crystal & case & theory & remark & C_Q (e²qQ/h) of ¹¹⁵In [MHz] \\
\hline
amorphous InGaZnO4 of low density (4.75 g/cm³) & In atom (bonded to 5 O; 3.67 Å from the defect) at interstitial H (charge -1; as a hydroxyl; nearest metals Zn at 2.5 Å, In at 2.9 Å, Ga at 3.3 Å, Ga at 3.4 Å and Zn at 3.6 Å) & LAK on r²SCAN geometries & such values missed their lab check, which had only other elements; a learned potential made the glass; it may ionize in a larger cell; metals trap two of the electrons, and in HSE06 such forms are almost never as stable as charge +1 & 305 \\